Computed values

According to HISS, a (311) film of PtAl2 (about 7 Å thick, with In for the outermost Al) has a calculated band-gap energy of 0.00 eV.